{"compound": "AlCl3 adsorbed on bare InP(110)", "system": "coverage 0.68 per nm², intact", "method": "r2SCAN+rVV10", "remark": "this method missed its lab check; counts from the monomer, though the vapour can be largely dimers", "adsorption energy E_ads (negative = exothermic) [eV]": -2.39}
{"compound": "NH3 adsorbed on the bare W2N(001) surface (tetragonal, β-Mo2N structure)", "system": "non-dissociative adsorption, θ = 0.68 nm⁻²", "method": "r2SCAN+rVV10", "remark": "this method missed its lab check; the surface is metastable, as it has a lower form", "adsorption energy E_ads (negative = exothermic) [eV]": -1.56}
{"compound": "TaF5 on the Si(100)-(2×1):H surface, one H on every dimer atom", "system": "non-dissociative adsorption, θ = 0.85 nm⁻²", "method": "RPBE-D3//r2SCAN+rVV10", "remark": "not checked against measurements; counts from the monomer, though the vapour can be largely dimers", "adsorption energy E_ads (negative = exothermic) [eV]": -0.40}
{"compound": "dried amorphous SiO2 with strained, exposed Si sites, 1.4 free OH/nm² and adsorbed CF4", "system": "non-dissociative adsorption, θ = 0.69 nm⁻²", "method": "rev-vdW-DF2//r2SCAN+rVV10", "remark": "the same calculation in r2SCAN+rVV10 missed its lab check; one small patch, and a learned potential made the glass; the surface is metastable, as it has a lower form", "adsorption energy E_ads (negative = exothermic) [eV]": -0.24}
{"compound": "SiH3(NiPr2) adsorbate on a bare m-HfO2(-111) slab", "system": "non-dissociative adsorption, θ = 0.76 nm⁻²", "method": "rev-vdW-DF2//r2SCAN+rVV10", "remark": "not checked against measurements; at best metastable, as a reacted form is lower in r2SCAN+rVV10", "adsorption energy E_ads (negative = exothermic) [eV]": -0.97}
{"compound": "SiH3F on the Ru/Si-terminated CsCl-type RuSi(110) surface", "method": "r2SCAN+rVV10//rev-vdW-DF2", "remark": "the same calculation in rev-vdW-DF2 missed its lab check; some starts fell apart, so it may be short-lived", "E_ads (negative if bound) [eV]": -1.92, "formation energy (gas-phase references: HF, SiH4, H2) [eV]": -3.07}
{"compound": "Hf(NMe2)4 adsorbed on θ-TaN(0001), with a full layer of NH in the places of the next N", "system": "non-dissociative adsorption, θ = 1.12 nm⁻²", "method": "vdW-DF2", "remark": "not checked against measurements; an idealized termination", "adsorption energy E_ads (negative = exothermic) [eV]": -0.83}
{"compound": "SiH3Cl/TiSi2(021) adsorption system (C49 phase, Si outermost layer, axes ordered a < c < b)", "method": "optB88-vdW//rev-vdW-DF2", "remark": "the same calculation in rev-vdW-DF2 missed its lab check", "E_ads (negative if bound) [eV]": -0.39, "formation energy (gas-phase references: SiH4, HCl, H2) [eV]": -1.18}